Simulation summary

According to r²SCAN, CaGeP2O8 [C2/c] has a median energy of optical transitions of 12.56 eV.
According to r²SCAN, 4H-zinc(II) sulfide [P6_3mc] (+1% biaxial strain in the (11-20) plane, other dimensions held) has a median energy of optical transitions of 6.762 eV, a strain energy of 1.982 meV/atom and an average in-plane normal stress (+ tensile, − compressive) of 1.788 GPa.
At the r²SCAN level, rhombohedral Mg2O6TiZr [R3] (+1% biaxial strain in the (11-20) plane) shows a median energy of optical transitions of 7.662 eV, a strain energy of 1.867 meV/atom and an average in-plane normal stress (+ tensile, − compressive) of 3.024 GPa.
According to HSE06+BSE, rhombohedral Cl6CsI [R-3] has a median energy of optical transitions of 7.279 eV.
At the Hartree-Fock level, Na2CdBr4 [Cmmm] (-0.75% uniaxial strain along [001]) shows a median energy of optical transitions of 16.66 eV.
According to r²SCAN, tetragonal MoO12W3 [I4mm] (-2.4% uniaxial strain along [100]) has a median energy of optical transitions of 5.102 eV, a strain energy of 12.86 meV/atom and a stress along the uniaxial loading direction (positive for tension) of -11.90 GPa.
According to Hartree-Fock, orthorhombic Ba3CdO4 [Amm2] has a median energy of optical transitions of 17.51 eV.
At the HSE06+BSE level, CaBi2TiO6 [R3] (at 8 GPa) shows a median energy of optical transitions of 6.063 eV.
At the TM level, tetragonal Ca2O6TiZr [P4/mmm] shows a median energy of optical transitions of 6.503 eV.
According to r²SCAN, orthorhombic Pb2SSe2TeZn2 [Amm2] has a median energy of optical transitions of 3.939 eV.
At the r2SCAN+D3(BJ) level, monoclinic SSeSi [P2_1/c] shows a median energy of optical transitions of 6.854 eV.
At the GW (G0W0@HSE06) level, orthorhombic silver indium ditelluride [Pca2_1] (remark: doubtful: the run may have ended in a false, metastable or unconverged electronic or spin state) shows a median energy of optical transitions of 3.762 eV.
According to r²SCAN, BaCaZn4As4 [Cmmm] has a median energy of optical transitions of 3.622 eV.
According to PBEsol, tetragonal HfO10Ta2W [P4] (at 10 GPa) has a median energy of optical transitions of 7.046 eV.
According to HSE06+BSE, tetragonal sodium hydroselenide [P4mm] has a median energy of optical transitions of 5.507 eV.
At the r²SCAN level, In2Al4PSb5 [P3m1] shows a median energy of optical transitions of 3.761 eV.
At the AK13 level, CdZn3O4 [R-3m] (+2% biaxial strain in the (0001) plane) shows a median energy of optical transitions of 7.705 eV.
At the PBEsol level, triclinic AgAlGeS4 [P1] (remark: doubtful: it relaxed to a cell whose proportions differ from the given one's by over 8%) shows a median energy of optical transitions of 4.494 eV and an energy relative to the I-4 ordering of 84.70 meV/atom.
At the SCAN level, K2NiF4-type dibarium stannate shows a median energy of optical transitions of 8.988 eV.
According to mTASK, rhombohedral carbon dioxide [R-3m] (at 0.5 GPa) has a median energy of optical transitions of 11.44 eV.
At the r²SCAN level, Föppl-structure dilithium peroxide (+0.75% uniaxial strain along [1-100]) shows a median energy of optical transitions of 10.47 eV, a strain energy of -0.048 meV/atom and a stress along the uniaxial loading direction (positive for tension) of 1.368 GPa.
According to PBEsol, anatase TiO2 [I41/amd] has a median energy of optical transitions of 5.372 eV.
At the rev-vdW-DF2 level, orthorhombic oxygen [Cmcm] shows a median energy of optical transitions of 2.134 eV.
At the r²SCAN level, tetragonal CdPbSeTe [P4/nmm] (at 1 GPa) shows a median energy of optical transitions of 2.616 eV.
According to PBEsol+U, ZnTe [P42/mnm] has a median energy of optical transitions of 4.312 eV.
According to r²SCAN, tetragonal CrO8SiY2 [I-4] (at 4 GPa) has a median energy of optical transitions of 4.997 eV.
At the PBEsol level, chalcopyrite magnesium silicon arsenide [I-42d] (-3% biaxial strain in the (100) plane) shows a median energy of optical transitions of 3.940 eV, a strain energy of 12.37 meV/atom and an average in-plane normal stress (+ tensile, − compressive) of -2.869 GPa.
At the PBEsol level, cubic B3N4Sc [P-43m] (P-43m order) shows a median energy of optical transitions of 8.059 eV.
At the TASK level, orthorhombic Ca2N4SrW [Pmn2_1] shows a median energy of optical transitions of 7.709 eV.
At the r2SCAN+D3(BJ) level, monoclinic bismuth selenide bromide [P2_1/m] (on the lattice of BiSeI) shows a median energy of optical transitions of 4.376 eV.
According to r²SCAN, BeMg2SeTe2 [Imm2] (-2.4% biaxial strain in the (010) plane) has a median energy of optical transitions of 5.859 eV, a strain energy of 8.136 meV/atom and an average in-plane normal stress (+ tensile, − compressive) of -1.984 GPa.
According to GAM, orthorhombic Cd3HgSe2Te2 [Amm2] has a median energy of optical transitions of 3.394 eV.